First-principles data

1. Si_Al near the a-Al2O3/a-SiO2 interface, z = 1.0 Å into a-Al2O3 (z = 0 at interface 2), bonding neighbors: 4 O: TASK (remark: one site in one model; shallow levels aren't counted) stable charge with the Fermi level at the VBM of amorphous Al2O3 1 e, stable charge with the Fermi level at the CBM of amorphous Al2O3 -1 e